Simulation summary

At the r2SCAN+D4 level, IrTeCl (No. 164) shows a magnetization M of 0.00 μB/atom.